Task: estimate the RPBE on r2SCAN geometries result for the Ga PKA in GaSb (F-43m) (bonded to 4 Sb, 144-atom cell at 0 K, kicked about 3° off [100], 53° from pointing at a bonded neighbour, on a line that passes 2.0 Å from the Sb atom 4.7 Å ahead, one trajectory after a recoil of 13.1 eV) (remark: not checked against measurements).
Answer: highest potential energy of any trajectory frame, referenced to the ideal crystal 10.02 eV

Task: estimate the r2SCAN molecular dynamics result for the Se PKA in Se2W (2H polytype, bonded to 3 W, 150-atom cell at 0 K, at r2SCAN+rVV10's lattice, kicked about 3° off [0001], 47° from pointing at a bonded neighbour, on a line that passes 0.2 Å from the Se atom 3.3 Å ahead, one trajectory after a recoil of 42.8 eV).
Answer: potential energy relative to the perfect crystal at 62.37 fs 21.53 eV, potential energy relative to the perfect crystal at 92.64 fs 23.82 eV, potential energy relative to the perfect crystal at 138.68 fs 29.71 eV, potential energy relative to the perfect crystal at 209.48 fs 28.07 eV, potential energy relative to the perfect crystal at 311.07 fs 25.59 eV and potential energy relative to the perfect crystal at 462.72 fs 23.30 eV

Task: estimate the HSE06 on r2SCAN geometries result for a recoiling Sb atom in AlSb (F-43m) (bonded to 4 Al, 144-atom cell at 0 K, kicked about 3° off [111], 68° from pointing at a bonded neighbour, on a line that passes 2.3 Å from the Al atom 4.6 Å ahead, one trajectory after a recoil of 13.1 eV) (remark: not checked against measurements).
Answer: highest potential energy of any trajectory frame, referenced to the ideal crystal 11.75 eV

Q: What does r2SCAN molecular dynamics give for the As PKA in As2GaIn (CuAu-ordered zinc blende structure, bonded to 2 Ga and 2 In, 144-atom cell at 0 K, kicked along [1 -0.03 0.14], 47° from pointing at a bonded neighbour, on a line that passes 1.8 Å from the Ga atom 4.5 Å ahead, one trajectory after a recoil of 11.9 eV)?
A: The potential energy relative to the perfect crystal at 7.1 fs is 0.74 eV, the potential energy relative to the perfect crystal at 9.2 fs is 1.20 eV, the potential energy relative to the perfect crystal at 13.54 fs is 2.31 eV, the potential energy relative to the perfect crystal at 18.17 fs is 3.45 eV, the potential energy relative to the perfect crystal at 28.57 fs is 4.70 eV and the potential energy relative to the perfect crystal at 40.49 fs is 5.37 eV.

Task: estimate the r2SCAN meta-GGA result for the C PKA in CSi (P6_3mc) (4H polytype, on one of the polytype's inequivalent sites, bonded to 4 Si, 192-atom cell at 0 K, kicked about 3° off [000-1], 3° from pointing at a bonded neighbour, on a line that passes 0.1 Å from the Si atom 1.9 Å ahead, one trajectory after a recoil of 97.2 eV) (remark: not checked against measurements).
Answer: highest potential energy of any trajectory frame, referenced to the ideal crystal 71.26 eV

Task: estimate the r2SCAN molecular dynamics result for a recoiling Al atom in AlN (P63mc) (wurtzite structure, bonded to 4 N, 192-atom cell at 0 K, kicked about 3° off [0001], 3° from pointing at a bonded neighbour, on a line that passes 0.1 Å from the N atom 1.9 Å ahead, one trajectory after a recoil of 106 eV).
Answer: potential energy relative to the perfect crystal at 35.84 fs 54.12 eV, potential energy relative to the perfect crystal at 53.49 fs 68.45 eV, potential energy relative to the perfect crystal at 81.05 fs 66.66 eV, potential energy relative to the perfect crystal at 120.6 fs 51.10 eV, potential energy relative to the perfect crystal at 181.21 fs 48.72 eV and potential energy relative to the perfect crystal at 270.32 fs 42.77 eV

Task: estimate the PBEsol on r2SCAN geometries result for a recoiling P atom in GaP (F-43m) (bonded to 4 Ga, 144-atom cell at 0 K, kicked along [1 0.08 0.09], 55° from pointing at a bonded neighbour, on a line that passes 1.4 Å from the Ga atom 4.3 Å ahead, one trajectory after a recoil of 15.7 eV) (remark: not checked against measurements).
Answer: highest potential energy of any trajectory frame, referenced to the ideal crystal 11.55 eV

Q: What does HSE06 on r2SCAN geometries give for the Si PKA in GeSi (F-43m) (bonded to 4 Ge, 144-atom cell at 0 K, kicked along [-1 0.15 0.55], 46° from pointing at a bonded neighbour, on a line that passes 1.1 Å from the Ge atom 4.5 Å ahead, one trajectory after a recoil of 29.7 eV) (remark: not checked against measurements)?
A: The highest potential energy of any trajectory frame, referenced to the ideal crystal is 24.23 eV.

Task: estimate the r2SCAN meta-GGA result for the Hf PKA in HfO2 (monoclinic baddeleyite structure, axes a < b < c, β = 99°, bonded to 7 O, 192-atom cell at 0 K, kicked along [-1 0.71 -0.52], 22° from pointing at a bonded neighbour, on a line that passes 0.8 Å from the O atom 4.9 Å ahead, one trajectory after a recoil of 32.6 eV) (remark: not checked against measurements).
Answer: highest potential energy of any trajectory frame, referenced to the ideal crystal 24.02 eV

Task: estimate the r2SCAN molecular dynamics result for the S PKA in MoS2 (2H polytype, bonded to 3 Mo, 150-atom cell at 0 K, at r2SCAN+rVV10's lattice, kicked about 3° off [0001], 47° from pointing at a bonded neighbour, on a line that passes 0.2 Å from the S atom 3.1 Å ahead, one trajectory after a recoil of 32.6 eV).
Answer: potential energy relative to the perfect crystal at 444.5 fs 17.11 eV and potential energy relative to the perfect crystal at 663.16 fs 14.85 eV

Q: What does PBEsol on r2SCAN geometries give for the W PKA in S2W (2H polytype, bonded to 6 S, 150-atom cell at 0 K, at r2SCAN+rVV10's lattice, kicked along [0.69 0.31 -1 -0.51], 31° from pointing at a bonded neighbour, on a line that passes 1.2 Å from the S atom 2.1 Å ahead, one trajectory after a recoil of 17.2 eV) (remark: not checked against measurements)?
A: The highest potential energy of any trajectory frame, referenced to the ideal crystal is 13.60 eV.

Q: What does r2SCAN molecular dynamics give for a recoiling Sb atom in Sb2Te3 (tetradymite structure, bonded to 6 Te, 140-atom cell at 0 K, at r2SCAN+rVV10's lattice, kicked about 3° off [000-1], 49° from pointing at a bonded neighbour, on a line that passes 2.3 Å from the Sb atom 4.0 Å ahead, one trajectory after a recoil of 5.76 eV)?
A: The potential energy relative to the perfect crystal at 76.64 fs is 3.06 eV, the potential energy relative to the perfect crystal at 114.14 fs is 4.00 eV, the potential energy relative to the perfect crystal at 174.14 fs is 3.98 eV, the potential energy relative to the perfect crystal at 256.64 fs is 4.48 eV, the potential energy relative to the perfect crystal at 384.14 fs is 3.93 eV and the potential energy relative to the perfect crystal at 579.14 fs is 3.92 eV.